First-principles data

rev-vdW-DF2 run on 6-atom Sn nanocluster on a single-layer 1T-SnS2 nanosheet, adsorbed without reacting with the surface (remark: the same calculation in r2SCAN+rVV10 missed its lab check) finished: E_upright/heaped − E_flat = 0.39 eV
r2SCAN+rVV10 run on a 4-atom Sn cluster on α-cristobalite SiO2(101) with 2.4 OSiMe3 and 2.4 OH per nm², unreacted with the surface (remark: this method missed its lab check; may include a change of the surface itself) finished: E_upright/heaped − E_flat = -0.10 eV
RPBE run on clean TiC(100) surface with an adsorbed Mn_4 cluster, adsorbed without reacting with the surface (remark: the same calculation in r2SCAN+rVV10 missed its lab check) finished: E_upright/heaped − E_flat = 0.98 eV
HSE06+D3(BJ)//r2SCAN+rVV10 run on Bi_6 on OH-covered monoclinic HfO2(-111) (terminal OH: 2.3 nm⁻², bridging OH: 2.3 nm⁻²), adsorbed without reacting with the surface (remark: the same calculation in r2SCAN+rVV10 missed its lab check) finished: E_upright/heaped − E_flat = -1.35 eV
RPBE run on 4-atom Nb nucleus on a Cu(100) substrate, adsorbed without reacting with the surface (remark: the same calculation in r2SCAN+rVV10 missed its lab check) finished: E_upright/heaped − E_flat = 1.49 eV
RPBE run on 5-atom Re nucleus on an Ir(111) substrate, adsorbed without reacting with the surface (remark: the same calculation in r2SCAN+rVV10 missed its lab check) finished: E_upright/heaped − E_flat = 0.28 eV
PBEsol run on a 6-atom Au cluster on monolayer MoSe2, unreacted with the surface (remark: the same calculation in r2SCAN+rVV10 missed its lab check; the flat form isn't level) finished: E_upright/heaped − E_flat = -0.14 eV
PBEsol run on clean TaC(100) surface with an adsorbed Al_4 cluster, adsorbed without reacting with the surface (remark: the same calculation in r2SCAN+rVV10 missed its lab check) finished: E_upright/heaped − E_flat = 1.19 eV
RPBE run on Mn_4 cluster on the bare CoSi2(111) surface, Si-Co-Si trilayer termination, adsorbed without reacting with the surface (remark: the same calculation in r2SCAN+rVV10 missed its lab check; the flat form isn't level) finished: E_upright/heaped − E_flat = 3.63 eV
PBEsol run on adsorbed Zn4 cluster on fully H-capped 4H-SiC(0001) (one Si–H bond per top-layer Si), adsorbed without reacting with the surface (remark: the same calculation in r2SCAN+rVV10 missed its lab check; a larger cell may hold a lower, longer shape) finished: E_upright/heaped − E_flat = -0.49 eV
RPBE run on 2-atom Pt nucleus on a Rh(111) substrate, adsorbed without reacting with the surface (remark: the same calculation in r2SCAN+rVV10 missed its lab check) finished: E_upright/heaped − E_flat = 1.78 eV
rev-vdW-DF2 run on 6-atom Ag cluster on β-Si3N4(10-10) with 4.5 NH2 and 4.5 NH per nm², adsorbed without reacting with the surface (remark: the same calculation in r2SCAN+rVV10 missed its lab check; may include a change of the surface itself) finished: E_upright/heaped − E_flat = -0.10 eV